Calculated properties

Compound	Symmetry	Case	Method	Remark	Result
FePt (100) surface	C2/m	17.3 Å film	DFT (PBEsol)	-	vacuum work function 5.1 eV
SrPtAs (110) surface	I41md	13.6 Å film	DFT (LDA)	-	DOS within ~0.2 eV of EF 0.488 states/eV per atom
Cu2CdSiS2Se2 (110) surface	Fmm2	8.3 Å film	BEEF-vdW	-	ionisation energy 5.7 eV
MgHgBeS3	P3m1	-	MACE-MPA-0 (machine-learned potential)	-	volume 21 Å^3/atom
Cs2PdH4	P42/mnm	-	DFT (PBEsol)	doubtful	directional harmonic mean hole mass ⟨1/mh*⟩⁻¹ 7.595 m_0
L10 VIr	-	Pb_Ir, 1 in 16	optB88-vdW	doubtful: it includes the strain energy of another functional's geometry	energy of substitution 2.8 eV
WNi3Zn2	P4/mmm	(101) surface, 7.7 Å film	DFT (r2SCAN)	-	vacuum work function 4.5 eV
K2SrCd2O4	C2/m	Rb substituting for K, 1 in 6	PET-OMat-S+D3(BJ) (machine-learned potential)	-	energy of substitution 0.2 eV
Pd9CuIn2	P4/mmm	neutral Cu_In, 24-atom cell, from the pure elements	optB86b-vdW	doubtful: it includes the strain energy of another functional's geometry	formation energy 1.6 eV
Hf3MoRu2	-	thin film exposing the (110) face, about 11 Å thick, with Co for the outermost Ru	DFT (r2SCAN)	-	vacuum work function 4.2 eV
Mo2GaC MAX phase	P63/mmc	vanadium dopant on a molybdenum site, 1 in 16	rMS-RPBEl	doubtful: it includes the strain energy of another functional's geometry	energy of substitution -0.9 eV
Cu3AgTiTe4	I222	-	SCAN	doubtful: it includes the strain energy of another functional's geometry	energy relative to the composition-weighted average of Cu4TiTe4 and Ag4TiTe4 in their I-42m forms 6.139 meV/atom